First-principles data

surface reaction MoO2I2(ads) + H(ads) → MoO2I(ads) + HI(ads) on Mo(110) bearing 10.7 preadsorbed H per nm², simulation cell of 1.12 nm² in the surface plane
functional: harmonic transition-state theory on r2SCAN+rVV10//rev-vdW-DF2
remark: the same calculation in rev-vdW-DF2 missed its lab check on clean surfaces' barriers; it may split as it lands; only an estimate, as no saddle converged; may be too fast, as any rise to the separated fragments isn't counted
log₁₀(k_1/s⁻¹), forward step, per site with θ = 1 for each adsorbed reactant, T = 200 °C: -14.1
log₁₀(k_1/s⁻¹), forward step, per site with θ = 1 for each adsorbed reactant, T = 300 °C: -9.3
log₁₀(k_1/s⁻¹), forward step, per site with θ = 1 for each adsorbed reactant, T = 400 °C: -5.9

ZnF* → Zn* + F* on Rh(111)
functional: harmonic transition-state theory on rev-vdW-DF2
remark: this method missed its lab check on barriers
200 °C forward rate constant, log10(k/s⁻¹): 5.0
300 °C forward rate constant, log10(k/s⁻¹): 6.2
400 °C forward rate constant, log10(k/s⁻¹): 7.1
300 °C reverse rate constant per site at unit coverages, log10(k/s⁻¹): 11.9